Computed values

[PBE0-D3(BJ)/SMD//B3LYP-D4] Si–Ge bond cleavage in Si(GeH₃)(OH)₂-GeH₃ (a cluster model of SiGe) by HF in aqueous solution, 2 further explicit waters, etchant at 1 mol/L, associative path (remark: this method missed its lab check; in ωB97M-V/SMD it lies below a neighboring minimum, so is no barrier from that side): ΔG(separated reactants → TS3) at 25 °C with 2 H transfers in TS3 = 47.6 kJ/mol
[LC-ωPBE-D3(BJ)/SMD//B3LYP-D4] Ga–As bond cleavage in Ga(OH)₂(H₂O)-AsH₂ (a cluster model of GaAs) by HF in aqueous solution, 1 further explicit water, etchant at 1 mol/L, a path on which the metal first binds the new group (remark: this method missed its lab check; in ωB97M-V/SMD it lies below a neighboring minimum, so is no barrier from that side; includes the metal's uptake of water; the metal may hold too few waters): TS3 free energy vs. free reactants (Ga-As bond rupture, 25 °C) = -3.3 kJ/mol